First-principles data

compound	space group	case	method	remark	result
WGeSi	I4mm	-	LDA	doubtful: it includes the strain energy of another functional's geometry	formation energy -0.21 eV per atom
NbSnS3Se	P3m1	-	PBE+D3(BJ)	-	formation energy -0.72 eV per atom
Ga4SeS3	Cm	two-dimensional crystal, 2 monolayers	PBEsol+D3(BJ)	doubtful	EA 3.83 eV
aluminum indium antimonide Al5InSb6	P31m	(10-10)-oriented surface, 13.1 Å thick film	HSE06	-	ionization potential (IP) 5.31 eV
barium zinc fluoride BaZnF4	Cmc2_1	-	B3LYP	-	computed direct band gap 7.334 eV
PdAu	R-3m	neutral Au vacancy, 32-atom cell	LDA	doubtful	density of states N(E) averaged over approximately EF ± 0.4 eV 0.699 states/eV per atom
GaAl5AsP5	Pmm2	-	PBE0	-	computed bandgap energy 2.86 eV
potassium tin arsenide K5SnAs3	P2_1/c	neutral native Sn interstitial (Sn_i), supercell size: 36 atoms, reference: pure elements	r2SCAN	-	formation enthalpy 1.33 eV